MS0 gives wurtzite ZnTe (P63mc) (+2.4% shear strain between [11-20] and [0001]) a total energy per atom referenced to zero strain of 0.145 meV/atom and a shear stress of 0.299 GPa.
MACE-MPA-0 (machine-learned potential) predicts that yttrium aluminum oxide (YAlO$_3$) (No. 156) has a wavenumber of the lowest-lying optical phonon at the Brillouin zone centre (negative if imaginary) of 125.9 1/cm.
DFT (PBEsol) predicts that Ga$_2$AlP$_2$As (No. 164) (constrained to the In$_2$AlP$_2$As lattice) has a wavenumber of the lowest-lying optical phonon at the Brillouin zone centre (negative if imaginary) of -57.05 1/cm.
DFT (r2SCAN) predicts that L21 ScCu$_2$In (+2% equibiaxial strain in (001), other strain components zero) has an avg. NN distance r$_{NN}$ of 2.791 Å, a shortest bond length from In to its first coordination sphere of 2.791 Å and a maximum first-shell bond length around indium of 2.791 Å.
DFT (r2SCAN) gives intermetallic CaPdLiZn (No. 160) a cell volume per atom of 20.4 Å3/atom.
PBEsol on HSE06 bands + spin-orbit coupling gives GaAlS$_2$Se (No. 8) (-2.4% axial strain in the [010] direction) a 300 K electron mobility averaged over x, y and z of 182.6 cm²/(V s), an electron mobility parallel to the applied stress at room temperature of 178.4 cm²/(V s), an average μ$_e$ perpendicular to the stress direction at room temperature of 184.7 cm²/(V s), a μ$_h$ (300 K, directional average) of 17.63 cm²/(V s), a 300 K mobility of holes in the loading direction of 35.02 cm²/(V s) and an average hole mobility perpendicular to the stress at room temperature of 8.940 cm²/(V s).
DFT (PBEsol) predicts that Sb$_2$Ga$_2$AlN$_5$ (No. 160) has a formation energy of -0.10 eV/atom.
DFT (PBEsol) predicts that gallium niobium oxide (GaNbO$_4$) (No. 82) (remark: doubtful) has a m$_e$* of 0.88 m₀.
hybrid DFT (HSE06) gives lead cadmium telluride (PbCd$_3$Te$_4$) (No. 8) a formation energy of -0.48 eV/atom.
vdW-DF3-opt2 predicts that LaYSeS (No. 160) has a computed energy band gap of 0.00 eV.
DFT (PBEsol) gives ordered In$_{0.5}$Al$_{0.5}$S (No. 15) a cell volume per atom of 23.3 Å3/atom.
DFT (r2SCAN) predicts that B5N3PAs (Imm2) (+3% biaxial strain in the (100) plane) has a lattice parameter a of 2.840 Å, a b-axis length of 2.963 Å, a lattice parameter c of 20.84 Å, a theoretical density of 3.825 g/cm³, an avg. NN distance r$_{NN}$ of 1.746 Å and a shortest bond length from As to its first coordination sphere of 1.963 Å.